Computed values

- trigonal ordered Rb0.5K0.5ZnSb [P-3m1, #164], calculated at 300 K: r²SCAN+rVV10 κph 2.7 W/m·K, isotopically pure lattice thermal conductivity 2.7 W/m·K, phonon thermal conductivity κph in grains of size 100 nm 1.9 W/m·K, phonon thermal diffusivity Dph 2.1 mm²/s, ρc_v 1.27 MJ/(m³ K), specific-heat-weighted anharmonic phonon linewidth in percent of frequency 2.0